{"compound": "V5Pt", "space_group": "Cmmm, #65", "method": "PET-OMat-S (machine-learned potential)", "mean atomic volume [Å³ per atom]": 14}